Task: estimate the r2SCAN+rVV10 result for the reaction Zr(CO)* + CO(g) → Zr(CO)2* at a top Zr atom (originally bonded to 6 F) on beta-ZrF₄ (1̄11) (surface area of 1.80 nm² per cell) (remark: not checked against measurements; a state may be metastable).
Answer: ΔE of ligand uptake -0.08 eV